Computed values

Within rev-vdW-DF2, an adlayer of NiCp on Si-terminated NiSi2(111) (slab area 1.15 × 10⁻¹⁴ cm² per cell) (remark: not checked against measurements) is found to have a mean formation energy per adsorbate (0.9 per nm², against Ni(s), CH4(g) and H2(g)) of 4.63 eV, a mean formation energy per adsorbate (1.7 per nm², against Ni(s), CH4(g) and H2(g)) of 4.59 eV, a mean formation energy per adsorbate (2.6 per nm², against Ni(s), CH4(g) and H2(g)) of 4.57 eV, a mean formation energy per adsorbate (3.5 per nm², against Ni(s), CH4(g) and H2(g)) of 4.91 eV and a mean formation energy per adsorbate (5.2 per nm², against Ni(s), CH4(g) and H2(g)) of 5.86 eV.
Within r2SCAN+rVV10//rev-vdW-DF2, a layer of CHC adsorbed on the scandium/silicon-terminated (010) facet of ScSi (indexed with c < a < b) (slab area 1.16 × 10⁻¹⁴ cm² per cell) (remark: not checked against measurements; the surface itself rearranges; at best metastable in rev-vdW-DF2) is found to have a mean formation energy per adsorbate (9.5 per nm², against CH4(g) and H2(g)) of 3.99 eV.
an adlayer of NH2 on Ni/Si-terminated NiSi(111) (1.16 nm² cell) was studied in rev-vdW-DF2 (remark: not checked against measurements; the surface itself rearranges), where its mean formation energy per adsorbate (12.1 per nm², against NH3(g) and H2(g)) equals -0.39 eV.
Within r2SCAN+rVV10//rev-vdW-DF2, an overlayer of O atoms on C49-TiSi2(021) (Si termination, a < c < b) (slab area 1.36 × 10⁻¹⁴ cm² per cell) (remark: not checked against measurements) is found to have a mean formation energy per adsorbate (0.7 per nm², against O2(g)) of -3.77 eV, a mean formation energy per adsorbate (2.2 per nm², against O2(g)) of -3.80 eV and a mean formation energy per adsorbate (3.7 per nm², against O2(g)) of -3.79 eV.
HCOO on Rh(211) (slab area 1.07 × 10⁻¹⁴ cm² per cell) was studied in optB88-vdW//rev-vdW-DF2, where its mean formation energy per adsorbate (0.9 per nm², against H2O(g), CH4(g) and H2(g)) equals 0.56 eV, its mean formation energy per adsorbate (2.8 per nm², against H2O(g), CH4(g) and H2(g)) equals 0.58 eV, its mean formation energy per adsorbate (3.7 per nm², against H2O(g), CH4(g) and H2(g)) equals 0.66 eV, its mean formation energy per adsorbate (4.7 per nm², against H2O(g), CH4(g) and H2(g)) equals 0.71 eV, its mean formation energy per adsorbate (5.6 per nm², against H2O(g), CH4(g) and H2(g)) equals 0.74 eV and its mean formation energy per adsorbate (6.6 per nm², against H2O(g), CH4(g) and H2(g)) equals 0.93 eV.
atomic Ni overlayer on the Al-Ni co-terminated (110) face of NiAl (slab area 0.94 × 10⁻¹⁴ cm² per cell) was studied in r2SCAN+rVV10//rev-vdW-DF2 (remark: not checked against measurements), where its mean formation energy per adsorbate (1.1 per nm², against Ni(s)) equals 1.18 eV.
OH/CoSi(100), Co/Si-terminated surface (slab area 1.17 × 10⁻¹⁴ cm² per cell) was studied in rev-vdW-DF2 (remark: not checked against measurements), where its mean formation energy per adsorbate (0.9 per nm², against H2O(g) and H2(g)) equals -0.85 eV, its mean formation energy per adsorbate (3.4 per nm², against H2O(g) and H2(g)) equals -0.84 eV and its mean formation energy per adsorbate (5.1 per nm², against H2O(g) and H2(g)) equals -0.80 eV.
Within optB88-vdW//rev-vdW-DF2, an adlayer of atomic C on Ru/Si-terminated CsCl-type RuSi(110) (0.97 nm² cell) (remark: not checked against measurements) is found to have a mean formation energy per adsorbate (1.0 per nm², against CH4(g) and H2(g)) of 2.19 eV and a mean formation energy per adsorbate (4.1 per nm², against CH4(g) and H2(g)) of 2.47 eV.
an overlayer of N(CH3)2 on the Si-terminated hexagonal MoSi2(10-11) surface (slab area 1.07 × 10⁻¹⁴ cm² per cell) was studied in rev-vdW-DF2 (remark: not checked against measurements; the surface itself rearranges), where its mean formation energy per adsorbate (3.7 per nm², against CH4(g), NH3(g) and H2(g)) equals 1.12 eV, its mean formation energy per adsorbate (4.7 per nm², against CH4(g), NH3(g) and H2(g)) equals 1.23 eV, its mean formation energy per adsorbate (5.6 per nm², against CH4(g), NH3(g) and H2(g)) equals 1.43 eV and its mean formation energy per adsorbate (6.6 per nm², against CH4(g), NH3(g) and H2(g)) equals 1.83 eV.
C2H5 on Ru(10-11) (slab area 0.93 × 10⁻¹⁴ cm² per cell) was studied in RPBE//rev-vdW-DF2 (remark: at best metastable in rev-vdW-DF2; a forced packing, past saturation), where its mean formation energy per adsorbate (10.8 per nm², against CH4(g) and H2(g)) equals 3.33 eV.
Within RPBE//rev-vdW-DF2, a layer of Pt adatoms on Si-terminated PtSi (011) (axes b < a < c) (slab area 1.58 × 10⁻¹⁴ cm² per cell) (remark: not checked against measurements; lies above a mixture of thinner and denser layers in rev-vdW-DF2) is found to have a mean formation energy per adsorbate (2.5 per nm², against Pt(s)) of 0.07 eV.
the NH2 adlayer on the Si-terminated ZrSi2(021) surface (c < a < b) (slab area 0.92 × 10⁻¹⁴ cm² per cell) was studied in r2SCAN+rVV10//rev-vdW-DF2 (remark: not checked against measurements; the surface itself rearranges), where its mean formation energy per adsorbate (8.7 per nm², against NH3(g) and H2(g)) equals -0.78 eV, its mean formation energy per adsorbate (10.9 per nm², against NH3(g) and H2(g)) equals -0.63 eV, its mean formation energy per adsorbate (13.1 per nm², against NH3(g) and H2(g)) equals -0.54 eV and its mean formation energy per adsorbate (14.2 per nm², against NH3(g) and H2(g)) equals -0.50 eV.